Compound; Symmetry; Functional; Mean atomic volume [Å³/atom]
Pb₂Hg₂Zn₃Te₇; R3m, rhombohedral; PET-OMat-S (machine-learned potential); 36